wurtzite AlN (P63mc, hexagonal), substitutional Ir on the Al site (Ir(Al)), charge -2, spin 1, about C3v symmetry, nucleus: Ir with 4 N at 2.03 to 2.25 Å, part of the defect and with the most spin / HSE (remark: transition-metal guests' couplings missed their lab check; much of the isotropic part may be the PAW potential's error; the PAW potential made test molecules' isotropic parts too large; the orbital term is left out, and may be large; the isotropic part lacks core polarization; in a test radical the isotropic part was over 25% off the all-electron value) / principal ¹⁹³Ir hyperfine value (smallest in size): -40.7 MHz / principal ¹⁹³Ir hyperfine value (middle in size): -40.7 MHz / principal ¹⁹³Ir hyperfine value (largest in size): -54.4 MHz